We ran RPBE ΔSCF on r²SCAN+rVV10 geometries on a Cl atom (bonded to In) of intact adsorbed InCl3 on Ir(111), with a quarter layer of O in fcc hollows (2×2) (coverage 0.98 per nm²) (remark: its lab check passed, but had no case like this; partly dissociated, with a bond stretched by over 18%) and found that its core-level Cl 2p3/2 binding energy (from the Fermi level, calibrated to one measured line) is 197.83 eV. When a Cl atom (bonded to 3 Mo of the surface; one of 4 alike) of reacted WCl6 (split into Cl2W (on Mo) and 4 × Cl (on Mo)) on clean Mo(110) (coverage 0.89 per nm²) is calculated with PBEsol ΔSCF on r²SCAN+rVV10 geometries (remark: its lab check passed, but had no case like this; other products may be lower), the core-level Cl 2p3/2 binding energy (from the Fermi level, calibrated to one measured line) is 199.43 eV. When a Cl atom (bonded to Al, and to W of the surface; one of 2 alike) of intact adsorbed AlCl3 on clean W(110) (coverage 0.88 per nm²) is calculated with RPBE ΔSCF on r²SCAN+rVV10 geometries (remark: its lab check passed, but had no case like this; at best metastable, as a reacted form is lower), the core-level Cl 2p3/2 binding energy (from the Fermi level, calibrated to one measured line) is 199.01 eV. When a Cl atom (bonded to Mo) of intact adsorbed MoO2Cl2 on hydroxylated m-HfO2(001) at a bridging OH coverage of 7.6 nm⁻² (coverage 0.95 per nm²) is calculated with r²SCAN ΔSCF on r²SCAN+rVV10 geometries (remark: its lab check passed, but had no case like this), the core-level Cl 2p3/2 binding energy (from the vacuum level of the adsorbate-free surface, calibrated to one measured line) is 204.28 eV.